First-principles data

[DFT (PBEsol)] tetragonal MoV2O6 (space group P42/mnm): density of states within about 0.4 eV of the Fermi level = 0.597 states/eV per atom
[HSE06 hybrid DFT] trigonal Cr3Nb2Ta2 (space group P3m1): energy of formation = 0.46 eV/atom
[mTASK] orthorhombic AgCuNa4Cl6 (space group Cmmm) (remark: doubtful): hole mass (harmonic mean over directions) = 3.780 m_e
[DFT (PBEsol)] hexagonal Fe2CuAgO4 (space group P-6m2), Au substitutional on Ag (Au_Ag), 1 in every 4 substituted (remark: doubtful: it relaxed to a cell whose proportions differ from the given one's by over 8%): substitution energy = 0.10 eV
[HISS] Sn2HfS2Se4, neutral Se vacancy (V_Se) (next to 2 Hf and 1 Sn) in a sheet, supercell size: 27 atoms (remark: doubtful): electron affinity = 5.14 eV
[r2SCAN meta-GGA] rhombohedral Bi3ScS6 (space group R-3): static permittivity = 32.9
[r2SCAN meta-GGA] hexagonal lanthanum scandium oxide (LaScO3) (space group P-6m2), neutral O vacancy (V_O), supercell size: 45 atoms: mean outward shift of the defect site's first shell of neighbours = 0.108 Å, largest shift of a host atom = 0.170 Å
[WC] AgCu2Al4 (space group I4mm), (100) surface, 4.1 Å film (remark: doubtful: the cell's symmetry or starting geometry may have kept it from a lower structure): surface energy = 1.42 J/m2